Calculated properties

1. Fe2Co [P-3m1], -2.4% biaxial strain in the (0001) plane: MACE-MPA-0 (machine-learned potential) strain energy 18.89 meV per atom, direction-averaged in-plane stress σip (positive for tension) -11.05 GPa
2. ordered Hg0.4Zn0.6S0.4Te0.6 [R3m], under uniaxial strain of -3% in the [1-100] direction: PBEsol strain energy 3.692 meV per atom, uniaxial normal stress (compression negative) -1.491 GPa
3. SrLaCu2Ge12 [I4/mmm], ε_biax = -0.5% in the (100) plane: PET-OMat-S (machine-learned potential) strain energy 0.129 meV per atom, direction-averaged in-plane stress σip (positive for tension) -0.170 GPa
4. Rb4HfSe4 [I-42m], ε_biax = +0.75% in the (001) plane: PBEsol strain energy 0.174 meV per atom, direction-averaged in-plane stress σip (positive for tension) 0.189 GPa
5. CsCaSbCl6 [P312], ε_biax = +0.5% in the (0001) plane: optB88-vdW strain energy 0.136 meV per atom, direction-averaged in-plane stress σip (positive for tension) 0.120 GPa
6. CoPd5 [P-6m2], ε_biax = -0.8% in the (0001) plane: SevenNet-0 (machine-learned potential) strain energy 1.839 meV per atom, direction-averaged in-plane stress σip (positive for tension) -2.538 GPa
7. MgTi2C [R-3m], +3.6% shear strain between [11-20] and [0001]: SevenNet-0 (machine-learned potential) strain energy 1.460 meV per atom, shear stress σs 0.842 GPa
8. AgCuIn2S4 [I-42m], +1.12% shear deformation between [001] and [110]: PBEsol+D3(BJ) strain energy 0.207 meV per atom, shear stress σs 0.290 GPa